{"formula": "potassium cyanide (KCN)", "sg": "R3m", "xc": "DFT (r2SCAN)", "reciprocal of the direction-averaged inverse hole effective mass [m_e]": 3.521}
{"formula": "low quartz (silica)", "xc": "DFT (r2SCAN)", "remark": "doubtful", "reciprocal of the direction-averaged inverse hole effective mass [m_e]": 3.263}
{"formula": "NaLiV₂S₄ (sodium lithium vanadium sulfide)", "sg": "P-3m1", "xc": "r2SCAN+D3(BJ)", "reciprocal of the direction-averaged inverse hole effective mass [m_e]": 1.042}
{"formula": "ZnSnSSe", "sg": "P63mc", "xc": "r2SCAN+rVV10", "reciprocal of the direction-averaged inverse hole effective mass [m_e]": 0.577, "median ħω of optical transitions [eV]": 4.544}
{"formula": "digallium pentatelluride (Ga₂Te₅)", "sg": "C2/c", "xc": "rVV10", "remark": "doubtful", "reciprocal of the direction-averaged inverse hole effective mass [m_e]": 0.315}
{"formula": "Sr₂HfPtO₆ (strontium hafnium platinum oxide)", "sg": "C2/m", "case": "pressurized to 5 GPa", "xc": "hybrid DFT (HSE06)", "remark": "doubtful", "reciprocal of the direction-averaged inverse hole effective mass [m_e]": 2.424}
{"formula": "In₂S₂Se", "sg": "R-3m", "xc": "r2SCAN+D3(BJ)", "reciprocal of the direction-averaged inverse hole effective mass [m_e]": 0.722, "VRH shear modulus G [GPa]": 23.44, "VRH Young's modulus [GPa]": 58.91, "elastic stiffness c11 [GPa]": 120.6, "elastic stiffness c12 [GPa]": 43.04}
{"formula": "Pb2Mg6Se7S", "sg": "Cm", "xc": "MS0", "reciprocal of the direction-averaged inverse hole effective mass [m_e]": 0.499}
{"formula": "Cs₄CdSc₂Cl₁₂ (cesium cadmium scandium chloride)", "sg": "R-3m", "case": "applied [11-20]–[1-100] shear of +3.38%", "xc": "DFT (PBEsol)", "remark": "doubtful", "reciprocal of the direction-averaged inverse hole effective mass [m_e]": 1.643}
{"formula": "RbBaP (rubidium barium phosphide)", "sg": "F-43m", "xc": "WC", "remark": "doubtful", "reciprocal of the direction-averaged inverse hole effective mass [m_e]": 1.178}
{"formula": "Ca₂Hf₂S₃O₃", "sg": "Fmm2", "case": "in the unit cell of Ca₂Ti₂S₃O₃", "xc": "GAM", "remark": "doubtful", "reciprocal of the direction-averaged inverse hole effective mass [m_e]": 2.396}
{"formula": "Ca₂HgO₃ (calcium mercury oxide)", "sg": "P-3m1", "xc": "DFT (LDA)", "remark": "doubtful", "reciprocal of the direction-averaged inverse hole effective mass [m_e]": 0.764}
{"formula": "Pb₃SeSI₂", "sg": "Cm", "xc": "DFT (r2SCAN)", "reciprocal of the direction-averaged inverse hole effective mass [m_e]": 0.465}
{"formula": "arsenic pentachloride (AsCl₅)", "sg": "P6₃/mmc", "xc": "HSE06+D3", "remark": "doubtful", "reciprocal of the direction-averaged inverse hole effective mass [m_e]": 4.313}
{"formula": "CaTiPb₂O₆ (calcium titanium lead oxide)", "sg": "F-43m", "xc": "DFT (PBEsol)", "remark": "doubtful", "reciprocal of the direction-averaged inverse hole effective mass [m_e]": 1.336}
{"formula": "C4H12Ag2N4O8Pt", "sg": "P21/c", "xc": "r2SCAN+D3(BJ)", "remark": "doubtful", "reciprocal of the direction-averaged inverse hole effective mass [m_e]": 1.069}
{"formula": "PbHgS₂ (lead mercury sulfide)", "sg": "P3m1", "case": "pressurized to 2 GPa", "xc": "GLLB-SC", "reciprocal of the direction-averaged inverse hole effective mass [m_e]": 0.722}
{"formula": "Au₃VSSe₃", "sg": "R3m", "xc": "TASK", "reciprocal of the direction-averaged inverse hole effective mass [m_e]": 0.466}
{"formula": "CBrN", "sg": "R3m", "xc": "MS-B86bl", "reciprocal of the direction-averaged inverse hole effective mass [m_e]": 1.996}
{"formula": "SiH3Cl", "sg": "Cmc21", "xc": "rVV10", "remark": "doubtful", "reciprocal of the direction-averaged inverse hole effective mass [m_e]": 1.501}
{"formula": "C₁₄H₈S₂", "sg": "P2₁/c", "case": "in the unit cell of C₁₄H₈Se₂", "xc": "PBEsol+D3(BJ)", "remark": "doubtful", "reciprocal of the direction-averaged inverse hole effective mass [m_e]": 4.822}
{"formula": "Lu₆TeO₁₂", "sg": "R-3", "case": "in the unit cell of Bi₆TeO₁₂", "xc": "DFT (r2SCAN)", "reciprocal of the direction-averaged inverse hole effective mass [m_e]": 3.628, "VRH shear modulus G [GPa]": 47.00, "VRH Young's modulus [GPa]": 112.6, "elastic stiffness c11 [GPa]": 94.16, "elastic stiffness c12 [GPa]": 20.39}
{"formula": "fcc Xe", "sg": "Fm-3m", "xc": "rVV10", "remark": "doubtful", "reciprocal of the direction-averaged inverse hole effective mass [m_e]": 1.129}
{"formula": "CH₇P₇O₄", "sg": "Pc", "case": "pressurized to 4.5 GPa", "xc": "HSE06+D3(BJ)", "remark": "doubtful", "reciprocal of the direction-averaged inverse hole effective mass [m_e]": 1.211}
{"formula": "indium oxide (In₂O₃)", "sg": "C2/m", "case": "in the unit cell of Sc₂O₃", "xc": "DFT (r2SCAN)", "reciprocal of the direction-averaged inverse hole effective mass [m_e]": 1.167}
{"formula": "Ag₄SiGeS₆", "sg": "Cm", "case": "pressurized to 2 GPa", "xc": "DFT (LDA)", "reciprocal of the direction-averaged inverse hole effective mass [m_e]": 0.887}
{"formula": "C3I6", "sg": "P-1", "xc": "SOGGA", "remark": "doubtful", "reciprocal of the direction-averaged inverse hole effective mass [m_e]": 1.104}
{"formula": "Bi₂ScS₄Cl", "sg": "C2/m", "xc": "LAK", "reciprocal of the direction-averaged inverse hole effective mass [m_e]": 0.690}
{"formula": "ZnAl₃AsTe₄", "sg": "P1", "xc": "AK13", "reciprocal of the direction-averaged inverse hole effective mass [m_e]": 0.470}
{"formula": "Cs₄Ta₃NbO₁₂ (cesium tantalum niobium oxide)", "sg": "Im-3m", "xc": "DFT (r2SCAN)", "remark": "doubtful", "reciprocal of the direction-averaged inverse hole effective mass [m_e]": 0.611}
{"formula": "GaB₃N₄", "sg": "Imm2", "case": "pressurized to 8 GPa", "xc": "r2SCAN+D4", "reciprocal of the direction-averaged inverse hole effective mass [m_e]": 0.761}
{"formula": "SrMgSCl₂", "sg": "P2/m", "xc": "rVV10", "remark": "doubtful", "reciprocal of the direction-averaged inverse hole effective mass [m_e]": 1.003}